At the HSE level, Y2PtZn [Amm2] shows a formation energy per atom of -0.89 eV per atom. At the LDA level, VAu3Cu2 [P4/mmm] (remark: not the ground state; doubtful) shows a formation energy per atom of -0.03 eV per atom.